{"formula": "Y2HfO5", "sg": "#63", "xc": "r2SCAN meta-GGA", "r²SCAN fraction of the positive part of CTE(300 K) compensated by modes with γi < 0 [%]": 11, "r2SCAN full-QHA average linear CTE at 300 K [10⁻⁶/K]": 4.3}
{"formula": "Ni2HgAl3", "sg": "#166", "xc": "r2SCAN meta-GGA", "r²SCAN fraction of the positive part of CTE(300 K) compensated by modes with γi < 0 [%]": 0.00, "r2SCAN full-QHA average linear CTE at 300 K [10⁻⁶/K]": 12.4}
{"formula": "Mg4V2O9", "sg": "#165", "xc": "r2SCAN meta-GGA", "r²SCAN fraction of the positive part of CTE(300 K) compensated by modes with γi < 0 [%]": 0.00, "r2SCAN full-QHA average linear CTE at 300 K [10⁻⁶/K]": 10.7}